Simulation summary

Task: estimate the r2SCAN+rVV10 result for Ag3Au2Sb [#189].
Answer: plasma energy along the a direction 6.26 eV, ħω_p,b 6.26 eV, ħω_p,c 6.90 eV and maximum plasma frequency over all directions 6.90 eV